Simulation summary

DFT-LDA run on RbCl2F [P4/mmm, no. 123] (remark: without LO-TO splitting) finished: top optical phonon = 452 cm-1
PET-MAD-S 1.6 (machine-learned potential) run on Al4P3N [R3m] finished: energy of formation = -0.70 eV/atom